Crystal; Space group; Case; Method; Result
ordered Al0.75In0.25N; P-43m; Cd substitutional on In, 1/4 substitution; GGA-PBE; "length of lattice vector a 4.562 Å; average of the 4 shortest interatomic distances from the doping site 2.192 Å; per-atom volume change ΔV/V0 0.299 %"
TaNbN2; Pmm2; C substituting for N (next to 4 Nb and 2 Ta), 6.25% C; GGA-PBEsol; "length of lattice vector a 2.862 Å; b-axis length 2.935 Å; c lattice constant 5.087 Å; average of the 6 shortest interatomic distances from the doping site 2.215 Å; per-atom volume change ΔV/V0 0.262 %"